| crystal | space group | functional | result |
|---|---|---|---|
| YGa4ScN6 | P3m1, no. 156 | WC | ΔH_f -0.8 eV atom⁻¹ |
| Mg6ZnSe3Te4 | R3m, no. 160 | mBJ | m_e* 0.24 mₑ |